DFT results

SevenNet-l3i5 (machine-learned potential) run on Au4TeSe5 [I4/m] finished: lowest optical phonon at the zone centre (negative if imaginary) = -55.97 cm⁻¹
HSE06 run on Ti₄VC₄ [I4/m] finished: lowest optical phonon at the zone centre (negative if imaginary) = 280.3 cm⁻¹
r²SCAN run on Ta2MoO8 [Cmm2], on the lattice of V2MoO8 finished: lowest optical phonon at the zone centre (negative if imaginary) = -234.2 cm⁻¹, mean electronic relative permittivity = 4.596, long-wavelength refractive index (mean over directions) = 2.144
MACE-MPA-0 (machine-learned potential) run on LaAlTa₂O₈ [Imm2] finished: lowest optical phonon at the zone centre (negative if imaginary) = 57.66 cm⁻¹
MACE-MPA-0 (machine-learned potential) run on MnPbO₃ [R3̄] finished: lowest optical phonon at the zone centre (negative if imaginary) = 71.47 cm⁻¹
r²SCAN run on RhNbO4 [I41md] finished: lowest optical phonon at the zone centre (negative if imaginary) = 116.4 cm⁻¹, mean lattice thermal conductivity at 300 K = 11.62 W/(m K), lattice thermal conductivity across the c axis at 300 K = 11.92 W/(m K), lattice thermal conductivity along the c axis at 300 K = 11.03 W/(m K), mean lattice thermal conductivity at 300 K with a single isotope of each element = 11.63 W/(m K)
PET-OMat-S (machine-learned potential) run on NbNiCo₄ [F4̄3m] finished: lowest optical phonon at the zone centre (negative if imaginary) = 79.02 cm⁻¹
r²SCAN run on MgCd2Zn2Se5 [R3m] finished: lowest optical phonon at the zone centre (negative if imaginary) = 27.29 cm⁻¹, mean lattice thermal conductivity at 300 K = 5.214 W/(m K), lattice thermal conductivity across the c axis at 300 K = 6.075 W/(m K), mean lattice thermal conductivity at 300 K with a single isotope of each element = 5.381 W/(m K)
AM05 run on CdHg₃STe₃ [Amm2], under biaxial strain of +1.6% in the (001) plane finished: lowest optical phonon at the zone centre (negative if imaginary) = 11.07 cm⁻¹
r²SCAN run on AcAgOSe [P4/nmm] finished: lowest optical phonon at the zone centre (negative if imaginary) = 41.34 cm⁻¹
r²SCAN run on NaCa3Zn2 [P4mm] finished: lowest optical phonon at the zone centre (negative if imaginary) = 49.59 cm⁻¹
r²SCAN run on Ga₅PAs₃Sb [Imm2] finished: lowest optical phonon at the zone centre (negative if imaginary) = 54.59 cm⁻¹, mean lattice thermal conductivity at 300 K = 22.91 W/(m K), mean lattice thermal conductivity at 300 K with a single isotope of each element = 23.36 W/(m K)
PET-MAD-S 1.6 (machine-learned potential) run on LaScGa₂ [P4/mmm], uniaxial [001] strain of +1%, laterally clamped finished: lowest optical phonon at the zone centre (negative if imaginary) = 74.09 cm⁻¹
r²SCAN run on Cs₂MgI₂Cl₂ [I4/mmm] finished: lowest optical phonon at the zone centre (negative if imaginary) = 37.20 cm⁻¹, mean electronic relative permittivity = 2.986, long-wavelength refractive index (mean over directions) = 1.728, birefringence (extraordinary less ordinary index) = 0.010
r²SCAN run on TaCu₃ [I4/mmm], same cell size and shape as TaNi₃ finished: lowest optical phonon at the zone centre (negative if imaginary) = 152.1 cm⁻¹
r²SCAN run on α-vanadium(V) oxide [Pmmn], under biaxial strain of -1.5% in the (100) plane finished: lowest optical phonon at the zone centre (negative if imaginary) = 62.07 cm⁻¹, mean electronic relative permittivity = 5.106, long-wavelength refractive index (mean over directions) = 2.260; vs experiment: unstrained V2O5 (Pmmn): electronic permittivity 4, refractive index 2.42
PET-MAD-S 1.6+D3(BJ) (machine-learned potential) run on yttrium tantalate (YTaO₄) [I4₁/amd] finished: lowest optical phonon at the zone centre (negative if imaginary) = 69.41 cm⁻¹, mean lattice thermal conductivity at 300 K = 3.762 W/(m K), lattice thermal conductivity across the c axis at 300 K = 3.358 W/(m K), lattice thermal conductivity along the c axis at 300 K = 4.570 W/(m K), mean lattice thermal conductivity at 300 K with a single isotope of each element = 3.764 W/(m K)
PET-OMat-S (machine-learned potential) run on Tl₄Bi [P3̄m1] finished: lowest optical phonon at the zone centre (negative if imaginary) = 16.03 cm⁻¹
BEEF-vdW run on Mg₂AgAlSe₄ [I4̄2m] finished: lowest optical phonon at the zone centre (negative if imaginary) = 43.87 cm⁻¹
PBEsol run on LuCo2Ge2 [I4/mmm], +3% uniaxial strain along [001] finished: lowest optical phonon at the zone centre (negative if imaginary) = 101.3 cm⁻¹
HSE06 run on Cu₂AlBS₄ [I4̄], under biaxial strain of +1.6% in the (001) plane finished: lowest optical phonon at the zone centre (negative if imaginary) = 81.27 cm⁻¹
PBEsol run on PbSiGe2 [Pmm2] (remark: metallic, and in good metals electrons carry most of the heat; the lattice part leaves out scattering by electrons, so may be too high) finished: lowest optical phonon at the zone centre (negative if imaginary) = 48.20 cm⁻¹, mean lattice thermal conductivity at 300 K = 17.56 W/(m K), mean lattice thermal conductivity at 300 K with a single isotope of each element = 18.40 W/(m K)
r²SCAN run on Sc₃Zn₂Ga [P3̄m1] finished: lowest optical phonon at the zone centre (negative if imaginary) = 102.1 cm⁻¹
PBEsol run on Li₅Cu [P4/mmm] finished: lowest optical phonon at the zone centre (negative if imaginary) = 70.58 cm⁻¹